zinc-blende ZnS (space group F-43m), Rh on Zn's site by HSE -> maximum stable charge state, q_max 1 e, minimum stable charge state -1 e